Computed values

[SevenNet-0 (machine-learned potential)] monoclinic BaBiO3 in No. 12, +1% biaxial strain in the (001) plane: E(ε) − E(0) = 1.643 meV atom⁻¹, avg. in-plane stress (+ = tension) = 1.511 GPa